Formula & Symmetry & Theory & net magnetic moment μ [μB per atom] \\
\hline
Ti2Co & I4/mmm & PBEsol & 0.07 \\